DFT results

potassium hexahydroxoplumbate(IV) [#148], (0001) surface, outermost layer 3 H, subsurface 3 O, from the bulk band edges by r²SCAN => ionization energy 5.64 eV
(01-1) triclinic potassium gadolinium molybdate surface, outermost layer O, subsurface O and 2 O, from the bulk band edges by HSE => ionization energy 8.69 eV
Ba4Si2Te5Se3 [P1], (100) surface, ending in Se (out of TeSe) over Ba2SiTe2 and 2 Se, from the bulk band edges by r2SCAN+rVV10 => ionization energy 5.31 eV
(101) BeSnSb2 surface [#122], outermost layer a half-occupied layer of Sb, subsurface Be, from the bulk band edges by r2SCAN+rVV10 => ionization energy 4.37 eV
(01-12) Sr3YCoO6 surface [#167], outermost layer a half-occupied layer of Co, subsurface O, from the bulk band edges by HSE => ionization energy 5.26 eV
Al2(B3O7)(OH) [#62], (100) surface, outermost layer H (out of O3H), subsurface O, 2 Al, 2 O, 3 O (out of O3H) and 2 O, from the bulk band edges by HSE => ionization energy 8.18 eV
(1-10) C8H11NO7 surface [#2], outermost layer HO, subsurface O, from the bulk band edges by r2SCAN+rVV10 => ionization energy 5.91 eV
(110) barium pyrovanadate surface [#12], outermost layer O, subsurface O and Ba, from the bulk band edges by r²SCAN => ionization energy 6.02 eV